Computed values

Crystal	Symmetry	System	Method	Remark	Calculated band gap [eV]	observed
orthorhombic Ir2Pd3RuSi3	Amm2, #38	-	HSE12s+SOC	-	0.00	-
IrRhPt4Al8	P2/m	-	HSE03	-	0.00	-
tetragonal Ta2TiGe2	P4/mbm, #127	-	WC	-	0.00	-
C6H18Cr2N12	R-3	-1.6% uniaxial strain along [1-100]	r2SCAN0	-	6.05	-
monoclinic C4Br2F6Te	C2/c, #15	at 1.5 GPa	r2SCAN+D3(BJ)	-	2.62	-
NiMoO4	Cmcm	spins up-up-down-down	DFT-HSE06	-	4.28	NiMoO4 (C2/m): band gap = 2.2 eV
triclinic Rh2FeSe4	P-1, #2	-	DFT-PBEsol	-	0.00	-
CuAgCdPbSe2Te2	P1	-	DFT-r2SCAN	-	0.00	-
Cu2ZnSiTe4	Fmm2	-	DFT-r2SCAN	-	0.50	Cu2ZnSiTe4 (tetragonal, I-42m): band gap = 1.47 eV
InSbSe4	P-1	-	HISS	-	0.00	-
tetragonal MoW3O12	I4mm, #107	+2% biaxial strain in the (110) plane	evGW0@PBEsol	-	1.36	-
tetragonal Fe5VTa4	P4/mmm, #123	-	r2SCAN+rVV10	doubtful	0.00	-
ZrSeTe	P21/m	at 4 GPa	HLE17	-	0.00	-
trigonal AlIn5P4Sb2	P3m1, #156	-	r2SCAN+SOC	-	0.00	-
Pb3S2Te	P-3m1	P3m1 order with 33% unlike pairs	DFT-HSE06	-	0.92	-
orthorhombic AlWO4	Immm, #71	at 20 GPa	rSCAN	-	0.00	-